First-principles data

optB88-vdW//rev-vdW-DF2 gives SiH3OCH3 on Si-terminated HfSi(210) (b < c < a setting) (remark: the same calculation in rev-vdW-DF2 missed its lab check on binding energies) a Gibbs free energy change on adsorption (harmonic) at 200 °C and 10 Pa of -0.31 eV, a Gibbs free energy change on adsorption (harmonic) at 300 °C and 10 Pa of -0.04 eV and a Gibbs free energy change on adsorption (harmonic) at 400 °C and 10 Pa of 0.23 eV.

r2SCAN+rVV10//rev-vdW-DF2 gives adsorbed Al(CH3)2F on Al-terminated NiAl(100) (remark: the same calculation in rev-vdW-DF2 missed its lab check on binding energies; some starts fell apart, so it may be short-lived) a Gibbs free energy change on adsorption (harmonic) at 200 °C and 10 Pa of -0.71 eV, a Gibbs free energy change on adsorption (harmonic) at 300 °C and 10 Pa of -0.45 eV and a Gibbs free energy change on adsorption (harmonic) at 400 °C and 10 Pa of -0.20 eV.

RPBE//rev-vdW-DF2 gives AlCp adsorbed on Al/Cu-terminated θ-CuAl2(101) (remark: the same calculation in rev-vdW-DF2 missed its lab check on binding energies) a Gibbs free energy change on adsorption (harmonic) at 200 °C and 10 Pa of 0.07 eV, a Gibbs free energy change on adsorption (harmonic) at 300 °C and 10 Pa of 0.31 eV and a Gibbs free energy change on adsorption (harmonic) at 400 °C and 10 Pa of 0.54 eV.

optB88-vdW//rev-vdW-DF2 predicts that AlHCl2 on the Al/Ru-terminated (110) surface of RuAl (remark: the same calculation in rev-vdW-DF2 missed its lab check on binding energies; some starts fell apart, so it may be short-lived) has a Gibbs free energy change on adsorption (harmonic) at 200 °C and 10 Pa of -1.57 eV, a Gibbs free energy change on adsorption (harmonic) at 300 °C and 10 Pa of -1.31 eV and a Gibbs free energy change on adsorption (harmonic) at 400 °C and 10 Pa of -1.06 eV.

rev-vdW-DF2 gives AlH(CH3)2 adsorbed on Al-terminated Ni2Al3(10-11) (remark: this method missed its lab check on binding energies) a Gibbs free energy change on adsorption (harmonic) at 200 °C and 10 Pa of -0.53 eV, a Gibbs free energy change on adsorption (harmonic) at 300 °C and 10 Pa of -0.27 eV and a Gibbs free energy change on adsorption (harmonic) at 400 °C and 10 Pa of -0.02 eV.

r2SCAN+rVV10//rev-vdW-DF2 gives CH3NC(CH3)NCH2 on the Ni/Si-terminated NiSi(010) surface (b < a < c setting) (remark: the same calculation in rev-vdW-DF2 missed its lab check on binding energies) a Gibbs free energy change on adsorption (harmonic) at 200 °C and 10 Pa of -2.78 eV, a Gibbs free energy change on adsorption (harmonic) at 300 °C and 10 Pa of -2.46 eV and a Gibbs free energy change on adsorption (harmonic) at 400 °C and 10 Pa of -2.14 eV.

optB88-vdW//rev-vdW-DF2 gives the SiF2 adsorbate on Ir(100) (remark: the same calculation in rev-vdW-DF2 missed its lab check on binding energies) a Gibbs free energy change on adsorption (harmonic) at 200 °C and 10 Pa of -2.03 eV, a Gibbs free energy change on adsorption (harmonic) at 300 °C and 10 Pa of -1.78 eV and a Gibbs free energy change on adsorption (harmonic) at 400 °C and 10 Pa of -1.52 eV.

rev-vdW-DF2 gives Al(N(CH3)2)2(CH3) adsorbed on Al-terminated Al3Ti(110) (remark: this method missed its lab check on binding energies) a Gibbs free energy change on adsorption (harmonic) at 400 °C and 10 Pa of -0.34 eV.